{"compound": "Ge8Si3Sn", "space_group": "Cm", "system": "neutral Ge vacancy (VGe) (site 6 of 8), relative to the pure elements, supercell of 24 atoms", "method": "PET-OMat-S (machine-learned potential)", "remark": "doubtful: a label or description may not fit the structure that was computed", "E_form [eV]": 2.3}